Simulation summary

## monoclinic silicon(IV) sulfide (SiS2) (#9)
PBEsol results
calculated density: 2.225 g/cc
average nearest-neighbor distance ⟨dNN⟩: 2.136 Å
lattice parameter along the a axis: 5.819 Å
b: 9.797 Å
lattice parameter c: 9.661 Å
β (conventional cell): 91.40 degrees
observed: SiS2 (Ibam): density 2020 kg/m³, or 2.02 g/cm³ (298 K)